Computed values

## PH3 adsorbed on graphite(0001), coverage 0.77 per nm², intact
r2SCAN+rVV10 results
smallest interatomic distance between non-bonded adsorbate P and surface C atoms: 3.38 angstrom
largest P-H bond length change, adsorbed minus free molecule: 0.001 angstrom